{"compound": "SnInMg14", "space_group": "P4/mmm", "method": "GGA-PBEsol", "density of states N(E) averaged over approximately E_F ± 0.4 eV [states/eV per atom]": 0.407}
{"compound": "Pt2CuGa", "space_group": "P4/mmm", "system": "neutral Cu-on-Pt antisite, 32-atom cell", "method": "r²SCAN", "density of states N(E) averaged over approximately E_F ± 0.4 eV [states/eV per atom]": 0.206}
{"compound": "CaMgSc2Zn4", "space_group": "R-3m", "system": "(10-10) surface, 4.1 Å film", "method": "r²SCAN", "density of states N(E) averaged over approximately E_F ± 0.2 eV [states/eV per atom]": 0.929}
{"compound": "ordered Li3As0.5Sb0.5", "space_group": "P-6m2", "system": "neutral lithium vacancy defect (Vac_Li) (next to 3 Sb), 24-atom simulation cell", "method": "GGA-PBEsol", "mean outward displacement of first-shell atoms from the defect site [angstrom]": -0.099, "max. displacement of host atoms [angstrom]": 0.099}
{"compound": "anti-Ruddlesden–Popper Bi2Ca4O", "system": "sulfur incorporated on the bismuth sublattice (S_Bi), sublattice concentration 1/10", "method": "HSE", "computed largest E_g near the Fermi energy [eV]": 1.586, "computed E_LUMO − E_HOMO [eV]": 0.000}
{"compound": "ZnHgMgS3", "space_group": "C2", "system": "antimony incorporated on the mercury sublattice (Sb_Hg), sublattice concentration 1/5", "method": "GW (G₀W₀@r²SCAN)", "remark": "doubtful", "computed largest E_g near the Fermi energy [eV]": 1.150}
{"compound": "PuK2Cl6", "space_group": "C2/m", "system": "(110) facet, thickness t = 11.7 Å", "method": "HSE", "remark": "doubtful: the cells may differ in a second way, such as a distortion that only some of them made, so their differences needn't come from the stated change", "EA [eV]": 5.14}
{"compound": "M-type gadolinium tantalate", "system": "(010) facet, thickness t = 11.0 Å", "method": "HSE12", "total magnetic moment per atom [Bohr magnetons per atom]": 1.17}
{"compound": "Zn3PdY3Ge2", "space_group": "P-62m", "method": "GGA-PBEsol", "density of states N(E) averaged over approximately E_F ± 0.2 eV [states/eV per atom]": 0.415, "G_VRH [GPa]": 50.63, "VRH-averaged elastic modulus E [GPa]": 128.6, "single-crystal elastic constant C11 [GPa]": 141.6, "single-crystal elastic constant C12 [GPa]": 42.76, "single-crystal elastic constant C13 [GPa]": 84.51}
{"compound": "SnPbS2", "space_group": "C2/m", "system": "(010) facet, thickness t = 8.2 Å", "method": "HSE", "EA [eV]": 3.15}
{"compound": "HgMnCa4O6", "space_group": "C2/m", "method": "GGA-PBEsol", "remark": "doubtful: the cell and its end members may not have kept one structure", "mixing energy relative to Ca2HgO3 and Ca2MnO3 in the Immm structure [meV per atom]": -15.35}
{"compound": "TlCNS", "space_group": "Pbcm", "system": "(010) facet, thickness t = 13.3 Å", "method": "GGA-PBEsol", "EA [eV]": 3.84}
{"compound": "ordered Cd0.2Mg0.6Zn0.2O", "space_group": "P1", "method": "r²SCAN", "heat of formation [eV per atom]": -2.30}
{"compound": "In3Ag8", "space_group": "C2/m", "method": "HSE", "remark": "doubtful: it includes the strain energy of another functional's geometry", "heat of formation [eV per atom]": -0.07}
{"compound": "Ni3MnMg2", "space_group": "P6_3/mmc", "system": "(10-10) facet, thickness t = 8.4 Å", "method": "PBEsol+DMFT", "max. long-lived d moment (PM state) [μ_B]": 3.251, "largest instantaneous d-shell magnetic moment [μ_B]": 3.436}
{"compound": "Cu8BaP4", "space_group": "P-1", "system": "(100) facet, thickness t = 5.0 Å", "method": "r²SCAN", "surface energy [J/m²]": 1.13}
{"compound": "Al2Ni3PdHf2", "space_group": "P3m1", "system": "(11-20) facet, thickness t = 8.2 Å", "method": "GGA-PBEsol", "density of states N(E) averaged over approximately E_F ± 0.2 eV [states/eV per atom]": 0.671}
{"compound": "IrY4Si7", "space_group": "P-6m2", "system": "middle pair", "method": "r²SCAN+rVV10", "remark": "doubtful", "density of states N(E) averaged over approximately E_F ± 0.4 eV [states/eV per atom]": 0.335}
{"compound": "4H-zinc(II) sulfide", "system": "mercury incorporated on the zinc sublattice (Hg_Zn) (site 2 of 2), sublattice concentration 1/16", "method": "HSE", "computed largest E_g near the Fermi energy [eV]": 2.978, "computed E_LUMO − E_HOMO [eV]": 2.978, "lab value": "undoped ZnS (4H, P63mc): band gap = 3.85 eV"}
{"compound": "IrLi5O4", "space_group": "C2/m", "system": "neutral lithium vacancy defect (Vac_Li) (site 2 of 3), 30-atom simulation cell", "method": "HSE", "net μ_spin per cell [μ_B]": 7, "maximum atom-resolved spin moment [μ_B]": 1.620}
{"compound": "Sn2Pb3SeTe4", "space_group": "Imm2", "method": "r²SCAN+rVV10", "heat of formation [eV per atom]": -0.43}
{"compound": "Sn3Au", "space_group": "C2", "system": "neutral gold vacancy defect (Vac_Au) (site 3 of 3), 32-atom simulation cell", "method": "r²SCAN", "density of states N(E) averaged over approximately E_F ± 0.4 eV [states/eV per atom]": 0.421}
{"compound": "Cu2RhCo3Mo2", "space_group": "C222", "method": "r²SCAN", "D_calc [g/cm3]": 10.22, "average nearest-neighbour interatomic distance [angstrom]": 2.543, "a-axis length [angstrom]": 5.278, "cell parameter along the b axis [angstrom]": 6.974, "unit cell dimension c [angstrom]": 5.288, "average distance between Rh and its 12 nearest neighbours [angstrom]": 2.597}
{"compound": "Sr3PtIn3Sn2", "space_group": "P31m", "system": "neutral Sn vacancy, 27-atom cell", "method": "r²SCAN+rVV10", "density of states N(E) averaged over approximately E_F ± 0.4 eV [states/eV per atom]": 0.406}
{"compound": "ZnHg2Cd3Se6", "space_group": "Pm", "system": "indium incorporated on the mercury sublattice (In_Hg) (site 2 of 2), sublattice concentration 1/4", "method": "r²SCAN", "a-axis length [angstrom]": 7.466, "cell parameter along the b axis [angstrom]": 4.304, "unit cell dimension c [angstrom]": 10.58, "mean distance between the dopant and its 4 nearest neighbours [angstrom]": 2.651, "lattice volume change on a per-atom basis [%]": 1.303}
{"compound": "BaBiO3 (barium bismuthate)", "space_group": "P-1", "method": "vdW-DF2", "density of states N(E) averaged over approximately E_F ± 0.4 eV [states/eV per atom]": 0.062}
{"compound": "Nb6CoRh", "space_group": "Pm-3", "method": "PET-OMat-S (machine-learned potential)", "B_0 [GPa]": 191}
{"compound": "WNb11", "space_group": "Immm", "system": "(001) facet, thickness t = 14.7 Å", "method": "vdW-DF3-opt1", "density of states N(E) averaged over approximately E_F ± 0.2 eV [states/eV per atom]": 1.241}
{"compound": "ordered In0.75Ga0.25Te0.375Se0.625", "space_group": "P3m1", "system": "neutral selenium vacancy defect (Vac_Se) (site 4 of 5), supercell size: 48 atoms, reference: pure elements", "method": "rVV10", "defect formation energy [eV]": 2.27}
{"compound": "Cu2Ag5", "space_group": "R-3m", "method": "BEEF-vdW", "density of states N(E) averaged over approximately E_F ± 0.2 eV [states/eV per atom]": 0.273}
{"compound": "Ta4Co2PdSe12", "system": "neutral cobalt-on-selenium antisite defect (Co_Se) (site 3 of 6) in a sheet, 38-atom simulation cell", "method": "GGA-PBEsol", "out-of-plane distance between the outermost atoms [angstrom]": 5.286, "mean outward displacement of first-shell atoms from the defect site [angstrom]": 0.007, "max. displacement of host atoms [angstrom]": 0.445}
{"compound": "CaV2O6 (calcium metavanadate)", "space_group": "C2/m", "method": "revTPSS", "computed largest E_g near the Fermi energy [eV]": 2.970, "computed E_LUMO − E_HOMO [eV]": 2.970}